First-principles data

We ran MACE-MPA-0 (machine-learned potential) on Pb2Mn2PAs (space group #25) (remark: doubtful: it relaxed to a cell whose proportions differ from the given one's by over 8%) and found that its volume is 20.4 Å3/atom.